| Compound | Symmetry | System | Method | Surface energy [J/m²] |
|---|---|---|---|---|
| InVO4 | Pnma | (111) surface | r2SCAN+rVV10 | 1.05 |
| Br1 In7 Mo1 Sb15 Sn4 Zn4 | P1 | (0 1 0)-oriented surface | DFT (r2SCAN) | 0.39 |
| GeSi4Cl2 | P-3m1 | (01-12) surface | r2SCAN+D4 | 0.85 |
| Ag1 Au1 S3 Te1 | P21/m | (1 0 0)-oriented surface | DFT (r2SCAN) | 0.17 |
| Pd9 Sc5 Sn4 Zn1 | I-4 | (1 0 1)-oriented surface | DFT (r2SCAN) | 1.36 |
| BaCu4Ag | Cmmm | (010) surface | DFT (r2SCAN) | 0.71 |
| Cs1 P3 Th2 | P-3m1 | (0001)-oriented surface | r2SCAN+rVV10 | 0.52 |
| Fe2GaB2 | Cmmm | (041) surface | DFT (r2SCAN) | 1.69 |